DFT results

[r2SCAN] Na4HClBr2 in P2/m, #10: E_form = -1.50 eV/atom
[PBEsol] ordered Ca2SnTe1.5Se1.5 in C2/m, #12 (remark: doubtful: it relaxed to a cell whose proportions differ from the given one's by over 8%): E_form = -1.30 eV/atom